* YPt3Ga2 (P6_3/mmc, #194): r2SCAN imaginary part of the interband dielectric function at 3 eV 11, imaginary part of the interband dielectric function at 5 eV 8.2